Computed values

* Ir(111) with adsorbed CNH2: rev-vdW-DF2 d(C_ads–Ir_surf), shortest 2.00 Å, carbon–nitrogen bond length in the adsorbate 1.35 Å, nitrogen–hydrogen bond length in the adsorbate 1.02 Å